PET-MAD-S 1.6 (machine-learned potential) predicts that HfZr3O8 (space group I-42m) (+2% uniaxial strain parallel to [110]) has a volume of 11.3 Å³/atom.

DFT (PBE) gives Li2TaAsO6 (space group R3) (+1.2% biaxial strain in the (0001) plane) a volume of 10.0 Å³/atom.

PET-OMat-S (machine-learned potential) predicts that HfZrSi2O8 (space group I-4m2) (-0.8% uniaxial strain parallel to [100]) has a volume of 11.0 Å³/atom.

MACE-MPA-0 (machine-learned potential) gives SrZrRu6Si4 (space group P6/mmm) a volume of 16.4 Å³/atom.